Task: estimate the a learned potential, on a structure that the potential relaxed and DFT didn't result for Sn2Ir2LiGe2 [R-3m].
Answer: volume of the MLFF-optimized structure without DFT optimization 16.92 A^3/atom, MLIP formation energy (MLIP-relaxed structure, no DFT relaxation) -0.324 eV/atom and MLP-predicted formation energy with respect to competing phases for a structure relaxed by the MLP only, without DFT 47 meV atom⁻¹

Task: estimate the DFT (r2SCAN) result for a (100) slab of Zr3Sc5 [Amm2] (remark: on the ScZr side of (100), next to Sc and Zr).
Answer: CH4 dissociation barrier starting from the gas-phase molecule at the r2SCAN level 0.50 eV, r2SCAN transition-state energy for CH4 dissociation 0.50 eV and r2SCAN energy of CH4 fragments coadsorbed on neighboring sites -1.37 eV